gallium nitride, lithium replacing gallium, q = -2, C3v; r2SCAN meta-GGA; ⟨d(Li–N)⟩ over 4 N neighbors of the defect Li 2.026 angstrom; total spin moment m_spin 0 μB